{"compound": "amorphous HfO2 surface with 6.7 F atoms per nm²", "system": "MoO2Cl2 adsorbed, 1.19 nm² of surface per supercell", "method": "transition-state theory on optB88-vdW//r2SCAN+rVV10", "remark": "not checked against measurements; includes a rearrangement of the surface; one patch of a glass that a learned potential made; the slab has a lower form", "activation energy of non-dissociative desorption at 250 °C (Arrhenius) [eV]": 1.19, "log10(k_des/s⁻¹) for molecular desorption at 150 °C": 3.8, "log10(k_des/s⁻¹) for molecular desorption at 250 °C": 6.5, "log10(k_des/s⁻¹) for molecular desorption at 350 °C": 8.3, "log10(k_des/s⁻¹) for molecular desorption at 450 °C": 9.6}